- CeRuSi (P4/nmm): r2SCAN Vzz(Ru) 4.23 ×10²¹ V/m², asymmetry parameter of the electric field gradient at Ru 0.00, absolute value of eQV_zz/h at the ruthenium nucleus 47.0 MHz, highest ν_NQR(Ru) 14.1 MHz, Vzz(Si) -0.21 ×10²¹ V/m², asymmetry parameter of the electric field gradient at Si 0.00